First-principles data

PBEsol gives the Ga2CuAu4 (010) surface [Pbam] (slab thickness = 12.0 Å) a surface energy of 1.16 J/m².
PBEsol gives the Rh_Ga× defect in Ga4Rh2Mn [P4/mmm] (simulation box of 28 atoms) (remark: doubtful) a net spin moment of the cell of 0.939 μB.
PBEsol predicts that a neutral Zn vacancy (site 1 of 3) in SrMg2Zn9 [C2/m] (36-atom cell) has a density of states within about 0.4 eV of the Fermi level of 0.273 states/eV per atom.
HSE06 predicts that the Pd2ScLa (110) surface [P4/mmm] (slab thickness = 9.5 Å) has a work function of 2.91 eV.
TASK predicts that Li4Si2Se3S3 [P1] (remark: doubtful) has an electron effective mass of 0.68 electron masses.
HSE06 gives NiTiGe half-Heusler a lattice constant a of 5.604 Å, a density of 6.763 g/cm³, a mean distance to the nearest neighbour of 2.427 Å and a mean distance from Ti to its 4 nearest neighbours of 2.427 Å. As measured, NiTiGe (NiTiSi type, Pnma) has a density of 7.11 g/cm³ (293 K, X-ray density, X-ray diffraction).
PBEsol+D3 gives NaCsPH [P3m1] a calculated widest gap near the Fermi level of 1.050 eV and a calculated gap between filled and empty levels of 1.050 eV.
r2SCAN gives Mo2Si3Ge [Amm2] a volume of 13.8 Å³ per atom.
HSE06 gives the BiZrHf (010) surface [Pnma] (slab thickness = 7.8 Å) a calculated band gap of 0.00 eV.
HSE06 predicts that the Mo_Zr defect (next to 12 Cr, 3 Ta and 1 Zr) in Cr8TaZr3 [Cm] (substitution level 1/9) has a density of states within about 0.4 eV of the Fermi level of 0.440 states/eV per atom.
LDA+U+SOC gives a sheet of Mn2NiO8 [P-3] (1 layer) a largest spin moment on one atom of 1.590 μB and a largest orbital moment on one atom, in size of 0.216 μB.
PBEsol+DMFT predicts that Pd4NiCoFe4Mn2 [Pmm2] has a largest lasting moment of a d shell in the paramagnet of 3.631 μB and a largest instantaneous moment of a d shell of 3.772 μB.
HISS gives the AgCo2 (10-10) surface [P-3m1] (slab thickness = 4.5 Å) a work function of 4.28 eV.
HSE06 predicts that a (001)-oriented slab of Cr2CoTe4 (thickness ≈ 12 Å, indices referred to the ordered cell, Se substituted for the outermost Te) has a density of states within about 0.2 eV of the Fermi level of 0.244 states/eV per atom, a spin polarisation near the Fermi level of 79.90 % and a largest spin moment on one atom of 3.394 μB.
TASK gives a 2D form of Al2Se5 [C2/m] (2-layer slab) an electron affinity of 3.46 eV.
vdW-DF3-opt2 gives Zr substituting for Hf in Hf2Ni2AlSb [Fdd2] (1 in 8) a calculated widest gap near the Fermi level of 0.489 eV and a calculated gap between filled and empty levels of 0.489 eV.
rev-vdW-DF2 predicts that the H_i× defect in Au5Pt4 [I4/mmm] (27-atom supercell, Pt-rich conditions) (remark: doubtful: it includes the strain energy of another functional's geometry) has a formation energy of 0.43 eV.
LDA predicts that BaIr2BP [I4mm] has a density of states within about 0.4 eV of the Fermi level of 0.289 states/eV per atom.
HSE12s gives the S_N defect (site 1 of 2) in AlZr4N3 [P63/mmc] (substitution level 1/18) a density of states within about 0.4 eV of the Fermi level of 0.244 states/eV per atom.
HSE06 predicts that PtCoMo6 [P4/mmm] has a density of states within about 0.4 eV of the Fermi level of 0.742 states/eV per atom.
PBEsol gives the Ga2NAs (11-20) surface [R3m] (slab thickness = 3.6 Å) an ionization energy of 5.48 eV.
r2SCAN+rVV10 predicts that AgCo2Nb4 [Cmmm] has a volume of 15.3 Å³ per atom.
HSEsol predicts that the (110) surface of GdNbO4 [C2/c] (14.4 Å film) has a largest spin moment on one atom of 6.941 μB.
PBEsol predicts that a neutral Pd vacancy (site 3 of 3) in MnPd5 [Amm2] (36-atom cell, Pd-rich) has a formation energy of 1.57 eV.
LDA gives a 2D form of ordered MoS0.5Te1.5 [C2/m] (3-layer slab) (remark: doubtful) an ionization energy of 5.07 eV.
r2SCAN predicts that Zr2ScPt3Zn3 [Amm2] has a volume of 17.3 Å³ per atom.
r2SCAN gives the RhIrLaAs2 (100) surface [P4/nmm] (slab thickness = 4.3 Å) a work function of 3.72 eV.
TM predicts that θ-CuAl2 [I4/mcm] has a density of states within about 0.4 eV of the Fermi level of 0.339 states/eV per atom.
WC gives HfZn2O4 [C2/m] a volume of 12.6 Å³ per atom.
vdW-DF2 gives the F_O defect (2-fold site) in alpha-VNaO3 [C2/c] (substitution level 1/24) a net spin moment of the cell of 1 μB and a largest spin moment on one atom of 0.801 μB.
PET-MAD-S 1.6 (machine-learned potential) gives the Si_N× defect (site 1 of 2) in Hf4SiN3 [P63/mmc] (64-atom supercell, elemental reference states) a formation energy of 5.08 eV.
r2SCAN gives HfTiCN [P4/mmm] a density of states within about 0.4 eV of the Fermi level of 0.275 states/eV per atom.